Computed values

V_O–N complex near the a-SiO2/a-InGaZnO4 interface, model 2, distance from interface 1 into the amorphous InGaZnO4: 2.3 Å by HSE06 hybrid DFT (remark: one site in one model; shallow levels aren't counted; the defect moves or rebonds away from this site; includes a wider rearrangement of the stack; a more oxidized form may be more stable) → stable charge with the Fermi level at the VBM of amorphous InGaZnO4 5 e
an O vacancy with 2 Al in place of 2 Hf beside it near the interface of amorphous HfO2 on amorphous InGaZnO4, 0.0 Å into the amorphous HfO2 from interface 1 by TASK (remark: one site in one model; shallow levels aren't counted; the defect moves or rebonds away from this site; includes a wider rearrangement of the stack) → stable charge with the Fermi level at the VBM of amorphous InGaZnO4 2 e, stable charge with the Fermi level at the CBM of amorphous InGaZnO4 0.00 e